## Ga5N3Se2S (Pmm2)
HSE06 results
remark: doubtful: it includes the strain energy of another functional's geometry
enthalpy of mixing ΔH$_{mix}$ from the Pmm2 end members Ga$_{5}$N$_{3}$Se$_{3}$ and Ga$_{5}$N$_{3}$S$_{3}$: 14.54 meV atom⁻¹